{"compound": "amorphous arsenic-tellurium-selenium (40 at.% As, 17 at.% Te and 43 at.% Se)", "method": "r²SCAN+rVV10", "remark": "a learned potential made the glass", "specific mass [g/cm3]": 4.69}